Within HSE06 on r2SCAN+rVV10 geometries, a free-standing (001) film of 3 cation layers cut from polar orthorhombic (Pca21) HfO2 (polar axis c, 1×2 cell, with 1 × (O²⁻ added on the positive face and O²⁻ taken off on the negative face) per 52 Å² cell) (remark: not checked against measurements; it may have no barrier to the lower form; only metastable; the k-mesh can miss a band edge) is found to have an electron affinity from the bulk CBM at the positive polar surface of 3.29 eV and an electron affinity from the bulk CBM at the negative polar surface of 2.45 eV.
a free-standing (010) slab of antipolar orthorhombic (Pbca) ZrO2 with 4 cation layers (pristine surface, indexed using lattice parameters 10.1, 5.3 and 5.1 Å) was studied in one-shot HSE06 on r2SCAN+rVV10 orbitals and geometries (remark: not checked against measurements; the k-mesh can miss a band edge), where its bulk-referenced electron affinity (average of the two surfaces) equals 4.05 eV.
a freestanding Hf0.5Zr0.5O2 membrane with (101) faces and 8 cation layers, derived from the polar oIII polymorph (Pca2_1) (c as the polar axis, Hf and Zr alternating plane by plane, each face of the 37 Å² slab cell carrying 1 × (NH instead of O)) was studied in r2SCAN+rVV10 (remark: not checked against measurements; sensitive to the arrangement of H; the k-mesh can miss a band edge), where its electron affinity from the bulk CBM at the positive polar surface equals 0.90 eV and its electron affinity from the bulk CBM at the negative polar surface equals 2.49 eV.